Crystal, Space group, System, Theory, Remark, Result
Zr-Ag compound ZrAg2, I4/mmm, -, WC, -, density of states N(E) averaged over approximately E_F ± 0.2 eV 0.565 states/eV per atom; average v_F 2.452 10⁵ m/s
Mo4Rh5Zn, P4/mmm, "(101) surface, 8.1 Å film", HISS, -, density of states N(E) averaged over approximately E_F ± 0.2 eV 0.574 states/eV per atom
Pt-Ni-Cu compound Pt4NiCu5, -, "(100)-oriented film, thickness ≈ 13 Å, indices referred to the ordered cell, Ru substituted for the outermost Cu", DFT-PBEsol, -, density of states N(E) averaged over approximately E_F ± 0.2 eV 1.034 states/eV per atom; spin polarization near E_F -5.61 %; max. atomic spin moment m_s 1.491 μB
CuZnTe2, P3m1, "(11-20) surface, 8.3 Å film", r²SCAN+rVV10, -, density of states N(E) averaged over approximately E_F ± 0.2 eV 0.472 states/eV per atom
Li-Ti-Fe-Pt compound LiTiFePt, F-43m, -, r²SCAN+rVV10, doubtful, density of states N(E) averaged over approximately E_F ± 0.2 eV 1.010 states/eV per atom; average v_F 2.471 10⁵ m/s; spin polarization near E_F -62.44 %; max. atomic spin moment m_s 2.345 μB
LaScNiP2, P63mc, "(10-10) surface, 10.4 Å film", r²SCAN+rVV10, -, density of states N(E) averaged over approximately E_F ± 0.2 eV 0.486 states/eV per atom
lanthanum copper oxide (La4Cu2O), I4/mmm, "(100) facet, slab thickness = 4.9 Å", DFT-HSE06, -, density of states N(E) averaged over approximately E_F ± 0.2 eV 0.986 states/eV per atom
Fe-Co-Pd compound Fe5Co4Pd, P4/m, "(110) facet, slab thickness = 9.0 Å", DFT-HSE06, -, density of states N(E) averaged over approximately E_F ± 0.2 eV 0.211 states/eV per atom; spin polarization near E_F -5.56 %; max. atomic spin moment m_s 3.518 μB
Ba-Ni-Ga compound BaNiGa3, I4mm, -, DFT-HSE06, -, density of states N(E) averaged over approximately E_F ± 0.2 eV 0.443 states/eV per atom
hafnium copper phosphide (Hf4CuP), P4/mcc, "(101) facet, slab thickness = 8.1 Å", r²SCAN+SOC, -, density of states N(E) averaged over approximately E_F ± 0.2 eV 0.805 states/eV per atom
Hf4In2BN(10-10), P-3m1, slab thickness = 8.6 Å, DFT-PBEsol, -, density of states N(E) averaged over approximately E_F ± 0.2 eV 0.582 states/eV per atom
Co-Cu compound CoCu3, P-6m2, "(11-20) facet, slab thickness = 7.5 Å", DFT-PBEsol, -, density of states N(E) averaged over approximately E_F ± 0.2 eV 0.705 states/eV per atom; max. atomic spin moment m_s 1.803 μB
Yb-Cu-Bi compound YbCuBi, P63mc, -, rev-vdW-DF2, doubtful, density of states N(E) averaged over approximately E_F ± 0.2 eV 0.079 states/eV per atom
Ni-Zn compound Ni4Zn, I4/m, "(110) facet, slab thickness = 11.7 Å", DFT-r2SCAN, -, density of states N(E) averaged over approximately E_F ± 0.2 eV 0.935 states/eV per atom; spin polarization near E_F -65.03 %; max. atomic spin moment m_s 0.741 μB
NbVS5, P21/m, "sheet, 1 layer", HSE12s+SOC, -, density of states N(E) averaged over approximately E_F ± 0.2 eV 0.162 states/eV per atom
Ti3VC2N2, Cm, -, WC, -, density of states N(E) averaged over approximately E_F ± 0.2 eV 0.422 states/eV per atom
quaternary Heusler MnRhCoSn, F-43m, "(110) surface, 4.3 Å film", DFT-r2SCAN, -, density of states N(E) averaged over approximately E_F ± 0.2 eV 0.594 states/eV per atom; spin polarization near E_F -8.22 %; max. atomic spin moment m_s 4.056 μB
IrPt2B2, C2/m, "(100) surface, 12.1 Å film", WC, -, density of states N(E) averaged over approximately E_F ± 0.2 eV 0.438 states/eV per atom
V-In compound V2In, I4/mmm, "(100) facet, slab thickness = 6.3 Å", DFT (LDA), -, density of states N(E) averaged over approximately E_F ± 0.2 eV 1.459 states/eV per atom
ordered Zr0.5Ti0.5Si0.5Ge0.5(010), Pm, slab thickness = 12.9 Å, DFT-HSE06, -, density of states N(E) averaged over approximately E_F ± 0.2 eV 0.305 states/eV per atom
TiCoAl, P63/mmc, "(10-10) surface, 10.8 Å film", DFT-HSE06, -, density of states N(E) averaged over approximately E_F ± 0.2 eV 0.276 states/eV per atom
Ti-Cu-Ga compound Ti3Cu2Ga, P4/mmm, "(110) facet, slab thickness = 3.9 Å", DFT-PBEsol, -, density of states N(E) averaged over approximately E_F ± 0.2 eV 1.618 states/eV per atom
dihafnium sulfide(10-11), P63/mmc, slab thickness = 8.4 Å, DFT-r2SCAN, -, density of states N(E) averaged over approximately E_F ± 0.2 eV 0.693 states/eV per atom
UPt2Sn, P63/mmc, "(11-20) surface, 10.3 Å film", DFT-PBEsol, -, density of states N(E) averaged over approximately E_F ± 0.2 eV 1.737 states/eV per atom; spin polarization near E_F 50.92 %; max. atomic spin moment m_s 1.963 μB